| Formula | System | Functional | Remark | C_Q (e²qQ/h) of ⁷¹Ga [MHz] |
|---|---|---|---|---|
| amorphous InGaZnO$_{4}$ | Ga atom (bonded to 4 O; 3.95 Å from the defect) at an O vacancy (charge 0; the missing O was bonded to 2 In, 1 Ga and 1 Zn; nearest metals In at 1.8 Å, Zn at 1.9 Å, Ga at 2.2 Å, In at 2.7 Å and Zn at 3.2 Å) | HSE06 on r2SCAN geometries | such values missed their lab check; a learned potential made the glass | 26.9 |